First-principles data

crystal	symmetry	theory	mean interband ε2 from 800 to 2500 nm
Pd3IrSe8	R-3m	r2SCAN+rVV10	22